First-principles data

At the HSE06 on r²SCAN geometries level, an O atom (bonded to 3 In and 1 Zn; 2.53 Å from the defect) at an O vacancy holding two H (charge 0; as two H on metals; the missing O was bonded to 2 In and 1 Ga; nearest metals Ga at 1.8 Å, In at 2.3 Å, Zn at 2.8 Å, In at 2.9 Å and Zn at 3.5 Å) in InGaZnO4 (amorphous, quench rate = 270 K/ps) (remark: such values missed their lab check; a learned potential made the glass; includes a lasting rearrangement of the glass) shows a C_Q (e²qQ/h) of ¹⁷O of -2.26 MHz. At the r²SCAN level, an O atom (bonded to 3 In and 1 Ga at 2.06 to 2.13 Å) in a-InGaO (In:Ga = 2:1) (defect-free, quenched sample 2) (remark: such values missed their lab check; a learned potential made the glass) shows a C_Q (e²qQ/h) of ¹⁷O of 1.27 MHz and a η (EFG) of 0.28.